DFT results

With r2SCAN, we obtain for the (101) surface plane of CNZr4 (No. 74) (top layer 4 Zr, then CN2) a work function Φ of 3.90 eV.
Calculations on the (10-11) surface of CoNi3 (R-3m) (ending in half a plane of Ni over Ni and Co) with r2SCAN yield a work function Φ of 4.70 eV.
Calculations on the (10-11) surface of Mg2NiCu3 (R-3m) (ending in half a plane of Cu over Mg) with r2SCAN yield a work function Φ of 3.55 eV.
Calculations on the (100) surface plane of Se8Ti5Tl (No. 12) (top layer Se, then Ti) with r2SCAN yield a work function Φ of 5.27 eV.
With r²SCAN+rVV10, we obtain for the (40-1) surface plane of PdS6Ta2 (No. 12) (top layer S, then S, Ta, S and Pd) a work function Φ of 5.75 eV.
With r2SCAN, we obtain for the (100) surface plane of BaP2Pd2 (No. 123) (top layer a half-occupied layer of PdP2, then BaPd) a work function Φ of 4.36 eV.
Calculations on the (103) surface plane of SeSiTh (No. 139) (top layer Si, then Se) with r2SCAN yield a work function Φ of 4.28 eV.
Calculations on the (001) surface of SrRuO3 (C2221) (ending in O over Ru) with r2SCAN yield a work function Φ of 5.47 eV. Experiment gives SrRuO3 (Pnma) a work function of 5.3 eV.
Calculations on the (101) surface plane of AlAuEr (No. 62) (top layer ErAu, then Er) with r2SCAN yield a work function Φ of 3.32 eV.
Calculations on the (110) surface plane of AuGeP (No. 5) (top layer P, then Au) with r2SCAN yield a work function Φ of 5.04 eV.
Calculations on the (10-1) surface plane of AuRuTe4 (No. 10) (top layer Te, then Au) with r²SCAN+rVV10 yield a work function Φ of 5.31 eV.
Calculations on the (0001) surface plane of CoNiSi4 (No. 166) (top layer Si, then Ni) with r2SCAN yield a work function Φ of 4.85 eV.
Calculations on the (10-10) surface plane of BPt2Y (No. 180) (top layer a half-occupied layer of Pt, then Pt) with r2SCAN yield a work function Φ of 4.12 eV.
Calculations on the (0001) surface plane of InLaRh (No. 189) (top layer Rh2In3, then La3Rh) with r2SCAN yield a work function Φ of 4.03 eV.
With r2SCAN, we obtain for the (010) surface plane of Cu3Ti-type Cu3Sn (top layer a half-occupied layer of CuSn, then 2 Cu) a work function Φ of 4.43 eV.
Calculations on the (001) surface plane of AlIr4Sc3 (No. 47) (top layer ScIr, then ScIr and IrAl) with r2SCAN yield a work function Φ of 4.28 eV.